Simulation summary

r2SCAN predicts that Te at the Σ9 (221)[1-10] symmetric tilt grain boundary in fcc Ag (most stable site, one solute atom per 0.76 nm²) has a smallest Te-Ag spacing around the Te solute of 2.80 Å, a net Bader charge of the Te solute of -0.21 e and a Te solute Voronoi volume of 19.8 Å³.